DFT results

Task: estimate the DFT-HSE06 result for Al2 Ga5 Sb7 (space group No. 119) (+2.4% uniaxial strain along [001]).
Answer: calculated energy band gap 1.0 eV

Q: What does DFT-HSE06 give for Al2 Ba1 Ga2 O7 (space group No. 155)?
A: The calculated energy band gap is 4.4 eV.

Task: estimate the DFT-HSE06 result for Pb3 S1 Sn1 Te3 (space group No. 8).
Answer: calculated energy band gap 0.9 eV

Q: What does LAK give for O4 Sc1 Ta1 (space group No. 4) (+4.5% shear strain between [100] and [010])?
A: The calculated energy band gap is 3.8 eV.

Q: What does DD-PBE0 give for Hg2 Mg1 S3 (space group No. 9)?
A: The calculated energy band gap is 1.5 eV.

Q: What does DFT-HSE06 give for HfZrTi2C2N2 (space group C2/m)?
A: The calculated energy band gap is 0.0 eV.

Task: estimate the BEEF-vdW result for Ir2 Mn1 Sn4 (space group No. 166) (remark: not the ground state).
Answer: calculated energy band gap 0.0 eV

Task: estimate the DFT-HSE06 result for cubic BaZrO3.
Answer: calculated energy band gap 4.7 eV
In the lab, it shows a band gap of 5.3 eV (cubic perovskite).

Q: What does DFT-r2SCAN give for C1 N2 Nb1 W2 (space group No. 38) (-2% uniaxial strain along [100])?
A: The calculated energy band gap is 0.0 eV.

Task: estimate the HSEsol result for Cu1 La1 (space group No. 194).
Answer: calculated energy band gap 0.0 eV

Q: What does DFT-r2SCAN give for As1 Au6 Cd1 (space group No. 25)?
A: The calculated energy band gap is 0.0 eV.

Q: What does DFT-HSE06 give for a 2D form of Se1 Sn1 Te1 (+1% biaxial strain in its plane)?
A: The calculated energy band gap is 0.3 eV.

Task: estimate the HSE12s result for B3 Mn2 (space group No. 63) (spins ferromagnetic).
Answer: calculated energy band gap 0.0 eV

Q: What does vdW-DF2 give for Al2 In1 Ni4 Y1 (space group No. 166)?
A: The calculated energy band gap is 0.0 eV.

Q: What does PBE0 give for PbTe (space group P63mc) (on the lattice of HgTe) (remark: doubtful)?
A: The calculated energy band gap is 1.2 eV.
In the lab, unstrained PbTe (phase not stated) shows a band gap of 0.31 eV (300 K, at L point).

Task: estimate the HSEsol result for Au2 C1 O3 (space group No. 11).
Answer: calculated energy band gap 1.4 eV

Q: What does mBEEF give for Pd6S (space group R-3m)?
A: The calculated energy band gap is 0.0 eV.

Task: estimate the MS1 result for In1 La1 Rb2 Te4 (space group No. 10).
Answer: calculated energy band gap 0.4 eV

Task: estimate the PBEsol+DMFT result for Ca3 Fe1 N3 (space group No. 63).
Answer: calculated energy band gap 0.0 eV

Task: estimate the evGW0@r2SCAN result for Sr2PdH4 (space group I4/mmm) (on the lattice of Ca2PdH4).
Answer: calculated energy band gap 1.3 eV

Task: estimate the r2SCAN+D4 result for MgZn3Se4 (space group P3m1).
Answer: calculated energy band gap 2.1 eV

Task: estimate the DFT-HSE06 result for In1 Nb2 Sn3 (space group No. 43).
Answer: calculated energy band gap 0.0 eV

Task: estimate the HSE06+D3 result for ICl3 (space group P-1) (at 1 GPa).
Answer: calculated energy band gap 2.7 eV

Q: What does DFT-PBEsol give for zavaritskite (BiOF) (space group No. 129)?
A: The calculated energy band gap is 2.5 eV.
When BiOF (P4/nmm) is measured, the band gap is 3.4 eV.